First-principles data

[HSE06 ΔSCF on r²SCAN geometries] Si, arsenic-tellurium pair (As_Si–Te_Si), charge +1, atom: Te with 3 Si at 2.59 Å, part of the defect (remark: such values missed their lab check, which had only other elements; one k-point can split like atoms by about 0.3 eV): ΔEB(Te 3d) relative to Te_Si (q = +2) = -1.01 eV